[revPBE] ordered GaAs0.2Sb0.8 in I-4m2, (100) surface, slab thickness = 8.7 Å (remark: doubtful: it includes the strain energy of another functional's geometry): surface energy per unit area = 0.39 J/m^2
[DFT-PBE] Na in Pm-3n, (001) surface, slab thickness = 10.8 Å: vertical distance between the film's topmost and bottommost nuclei = 10.10 Å
[r2SCAN+rVV10] ordered W0.5Mo0.5Te2 in Pmn21, nanosheet, N = 2 layers: work function φ = 4.69 eV
[MACE-MPA-0 (machine-learned potential)] BAlSb2 in R3m: formation energy per atom = 0.27 eV/atom
[DFT-PBE] LaBiO2I2, As_Bi in a sheet, site fraction 1/4 (remark: doubtful): E_vac − E_CBM = 4.19 eV
[DFT-PBE] CuPt-ordered GaAs0.5Sb0.5 in R3m, Sb_Ga⁰ (next to 3 As and 1 Sb), 28-atom supercell: density of states N(E) averaged over approximately EF ± 0.4 eV = 0.094 states/eV per atom
[PBE+D3(BJ)] wurtzite AlN in P63mc, (10-10) surface, 8.1 Å film: ionization potential (IP) = 5.64 eV [experiment: AlN (P63mc): ionisation energy = 9.5 eV (air-exposed epitaxial film, unchanged after sputter and anneal, synchrotron ARUPS)]
[DFT-r2SCAN] Ga4Al3As7 in R3m: unit-cell parameter a = 4.011 Å, lattice parameter c = 68.75 Å